First-principles data

Compound	System	Method	Remark	Result
amorphous In-Ga-Zn oxide (In:Ga:Zn = 1:1:4)	O atom (bonded to 1 In and 3 Zn; 3.35 Å from the defect) at an O vacancy holding one H (charge -1; as H on metal; the missing O was bonded to 1 Ga and 3 Zn; nearest metals Ga at 1.7 Å, Zn at 2.0 Å, Zn at 2.5 Å, Zn at 2.6 Å and Zn at 3.3 Å)	HSE06 on r2SCAN geometries	such values missed their lab check; a learned potential made the glass; it may ionize in a larger cell; metals trap two of the electrons, and in HSE06 such forms are almost never as stable as charge +1; includes a lasting rearrangement of the glass	¹⁷O C_Q 4.61 MHz
a-GaZnO (Ga:Zn = 5:1)	O atom (bonded to 2 Ga and 1 Zn; 3.90 Å from the defect) at an O vacancy holding one H (charge -1; as H on metal; the missing O was bonded to 3 Ga; nearest metals Ga at 1.6 Å, Ga at 1.8 Å, Ga at 2.1 Å, Ga at 3.4 Å and Ga at 3.4 Å)	LAK on r2SCAN geometries	such values missed their lab check; a learned potential made the glass; metals trap two of the electrons, and in HSE06 such forms are almost never as stable as charge +1; the sign means little, as η is near 1	¹⁷O C_Q 5.16 MHz
low-density amorphous structure of InGaZnO4 at 5.24 grams per cubic centimetre	O atom (bonded to 1 In and 2 Ga; 3.42 Å from the defect) at interstitial H (charge -1; as a hydroxyl; nearest metals Zn at 2.6 Å, In at 2.7 Å, In at 2.7 Å, Ga at 3.0 Å and Ga at 3.3 Å)	LAK on r2SCAN geometries	such values missed their lab check; a learned potential made the glass; metals trap two of the electrons, and in HSE06 such forms are almost never as stable as charge +1; includes a lasting rearrangement of the glass	¹⁷O C_Q 4.49 MHz
amorphous 5:1:3 indium-gallium-zinc oxide	O atom (bonded to 3 In and 1 Zn at 2.12 to 2.23 Å), defect-free, quenched sample 2	LAK on r2SCAN geometries	such values missed their lab check; a learned potential made the glass	¹⁷O C_Q 2.71 MHz
amorphous 2:1:1 indium-gallium-zinc oxide	O atom (bonded to 2 In and 2 Zn; 3.09 Å from the defect) at interstitial H (charge -1; as H on metal; nearest metals Zn at 1.6 Å, In at 2.0 Å, In at 2.4 Å, Zn at 2.8 Å and Ga at 3.7 Å)	HSE06 on r2SCAN geometries	such values missed their lab check; a learned potential made the glass; usually not the lowest form at this charge; includes a lasting rearrangement of the glass	¹⁷O C_Q -2.50 MHz
amorphous 4:2:3 indium-gallium-zinc oxide	O atom (bonded to 2 In and 1 Ga; 2.79 Å from the defect) at interstitial H (charge -1; as H on metal; nearest metals In at 1.8 Å, Zn at 2.3 Å, In at 2.8 Å, Zn at 3.0 Å and Zn at 3.1 Å)	r2SCAN	such values missed their lab check; a learned potential made the glass; usually not the lowest form at this charge	¹⁷O C_Q 4.52 MHz; quadrupolar asymmetry parameter ηQ 0.41
amorphous Ga-Zn oxide (Ga:Zn = 2:1)	O atom (bonded to 1 Ga and 2 Zn; 3.36 Å from the defect) at interstitial H (charge -1; as a hydroxyl; nearest metals Zn at 2.6 Å, Zn at 2.6 Å, Zn at 2.6 Å, Zn at 2.7 Å and Zn at 2.7 Å)	HSE06 on r2SCAN geometries	such values missed their lab check; a learned potential made the glass; metals trap two of the electrons, and in HSE06 such forms are almost never as stable as charge +1; includes a lasting rearrangement of the glass	¹⁷O C_Q 4.95 MHz
a-InGaO (In:Ga = 3:1)	O atom (bonded to 4 In at 2.11 to 2.32 Å), defect-free, quenched sample 4	r2SCAN	such values missed their lab check; a learned potential made the glass	¹⁷O C_Q -1.50 MHz; quadrupolar asymmetry parameter ηQ 0.71
am-Ga2O3	O atom (bonded to 4 Ga; 3.22 Å from the defect) at interstitial H (charge +1; as a hydroxyl; nearest metals Ga at 2.3 Å, Ga at 2.4 Å, Ga at 2.4 Å, Ga at 2.8 Å and Ga at 3.0 Å)	LAK on r2SCAN geometries	such values missed their lab check; a learned potential made the glass	¹⁷O C_Q -1.83 MHz
amorphous 4:1:1 indium-gallium-zinc oxide	O atom (bonded to 3 In and 1 Zn; 3.79 Å from the defect) at interstitial H (charge +1; as a hydroxyl; nearest metals Zn at 2.4 Å, In at 2.5 Å, In at 2.6 Å, In at 2.7 Å and In at 2.7 Å)	HSE06 on r2SCAN geometries	such values missed their lab check; a learned potential made the glass	¹⁷O C_Q 1.62 MHz
a-InZnO (In:Zn = 1:3)	O atom (bonded to 1 In and 3 Zn; 2.59 Å from the defect) at an O vacancy holding one H (charge -1; as H on metal; the missing O was bonded to 1 In and 3 Zn; nearest metals Zn at 1.5 Å, Zn at 1.7 Å, Zn at 1.8 Å, Zn at 2.6 Å and Zn at 2.9 Å)	r2SCAN	such values missed their lab check; a learned potential made the glass; metals trap two of the electrons, and in HSE06 such forms are almost never as stable as charge +1	¹⁷O C_Q -2.31 MHz; quadrupolar asymmetry parameter ηQ 0.89
amorphous In-Ga-Zn oxide (In:Ga:Zn = 3:1:2)	O atom (bonded to 2 In and 2 Zn; 3.62 Å from the defect) at an O vacancy (charge 0; the missing O was bonded to 2 In, 1 Ga and 1 Zn; nearest metals In at 1.5 Å, In at 1.7 Å, Ga at 2.3 Å, Zn at 2.9 Å and Ga at 3.4 Å)	LAK on r2SCAN geometries	such values missed their lab check; a learned potential made the glass; includes a lasting rearrangement of the glass	¹⁷O C_Q 2.48 MHz